Computed values

- clean Si(100) surface with the p(2×2) buckled-dimer reconstruction, one impact of a neutral 25 eV Ne atom, incidence: normal, aim offset: 0.1 Å from the highest Si, impact parameters: 0.10 Å (Si, top) and 1.82 Å (Si, 1.4 Å below top), slab: 0 K, depth origin: highest host atom (negative = above): r²SCAN molecular dynamics (remark: one trajectory, not a mean) projectile KE after 52.3 fs 0.88 eV
- β-Si$_3$N$_4$(0001) with 6.0 NH$_2$/nm² and 6.0 NH/nm² after substituting F for 4.0 NH$_2$/nm², one impact of a neutral 25 eV Ar atom, θ = 0°, aim point 0.1 Å from the topmost Si atom, impact parameters 0.54 Å to H at 0.8 Å above the top and 0.95 Å to N at the top, T = 0 K, depth positive below the host's topmost atom and negative above: r²SCAN molecular dynamics (remark: the total energy wasn't well conserved; one trajectory, not a mean) projectile KE after 1.2 fs 25.01 eV, projectile KE after 7.1 fs 24.95 eV, projectile KE after 13 fs 24.20 eV, projectile KE after 19.1 fs 20.31 eV, projectile KE after 26.2 fs 13.65 eV, projectile KE after 34.8 fs 9.58 eV
- adsorbate-free MgO(100), one impact of a neutral 50 eV Ar atom, incident along the normal, aimed at a point 0.1 Å from the middle of the widest gap between the top atoms, on a line that passes 1.40 Å from O at the top and 1.45 Å from Mg at the top, slab at 0 K, at the moment of the greatest force on the projectile: r²SCAN molecular dynamics (remark: the total energy wasn't well conserved; one trajectory, not a mean) projectile KE 26.45 eV
- GaN(0001) with 75% of a monolayer of Cl, counted per top Ga atom, one impact of a neutral 15 eV Ar atom, normal incidence, impact parameters 1.42 Å to Cl (1.8 Å above the surface) and 0.16 Å to Ga (0.1 Å below), slab at 0 K, depth measured from the topmost host atom, positive inward: r²SCAN molecular dynamics (remark: one trajectory, not a mean) projectile KE after 1.3 fs 15.02 eV, projectile KE after 8.9 fs 14.96 eV, projectile KE after 16.6 fs 14.26 eV, projectile KE after 24.7 fs 11.30 eV, projectile KE after 30.3 fs 8.54 eV, projectile KE after 34.4 fs 7.09 eV